First-principles data

DD-PBE0 on HSE06 geometries gives a nearest-neighbor Si_Al–Y_Al pair in w-aluminum nitride (charge 0, spin 1/2, about C1 symmetry, nucleus: Al with 4 N at 1.88 to 1.90 Å, 3.12 Å from the atom with the most spin) a quadrupole coupling constant C_Q(²⁷Al) of -2.25 MHz and an integrated spin magnetization in the atom's Voronoi volume of 0.018 electrons.

HSE06 gives the Moᵢ defect in alpha-alumina in R-3c, No. 167 (charge +2, spin 1, about S6 symmetry, nucleus: Al with 6 O at 1.82 to 2.00 Å, 3.71 Å from the atom with the most spin, mean of 6 alike) a quadrupole coupling constant C_Q(²⁷Al) of -2.97 MHz, a nuclear quadrupole coupling asymmetry η of 0.77, an integrated spin magnetization in the atom's Voronoi volume of 0.002 electrons, a s-orbital spin population in the atom's PAW sphere of 0.001 electrons and an atomic p spin population ρ_p (PAW sphere) of 0.001 electrons.